MEAM (force field) run on L12 Pt3Al, -3.6% biaxial strain in the (001) plane, other dimensions held (remark: without LO-TO splitting) finished: top optical phonon = 431 cm-1
DFT (r2SCAN) run on orthorhombic SrPtO3 (space group #74) (remark: without LO-TO splitting) finished: top optical phonon = 641 cm-1